decomposition of adsorbed MoO(OH)F2 to adsorbed MoOF2 and adsorbed OH on the Mo(110) surface | rev-vdW-DF2 (remark: the saddle has no imaginary mode on a rigid slab) | Mo-O separation at the saddle point for the dissociating bond 2.66 Å | transition-state net Bader charge of the adsorbate -1.88 e | ZPE correction to Ea,fwd -0.05 eV